Simulation summary

compound; case; theory; remark; result
amorphous phase of ZrO₂; one triplet O2 molecule, lowest-energy interstitial site of one cell, centre 2.09 Å from the nearest pristine host atom, shortest nonbonded contact O···O 2.39 Å, static configuration; r2SCAN+rVV10; "a learned potential made the glass; bonds of the glass change; the search can miss sites where the gas takes an electron or reacts"; "net molecular charge (Bader) -0.15 e; fraction of the free-molecule spin retained on the molecule 0.92; bond length r of the molecule 1.229 angstrom; largest single-atom displacement of the glass network 0.51 angstrom; energy cost of deforming the glass 0.44 eV"
amorphous phase of GeSe₂; one CH4 molecule, at rest in the deepest energy well of a single cell, centered 1.9 Å from the closest atom of the undisturbed matrix, with a closest contact of 2.99 Å between H and Se; r2SCAN+rVV10; "a learned potential made the glass; counted from a lower form of the glass"; "net molecular charge (Bader) -0.03 e; maximum intramolecular bond distance 1.093 angstrom; largest single-atom displacement of the glass network 2.05 angstrom; energy cost of deforming the glass 0.02 eV"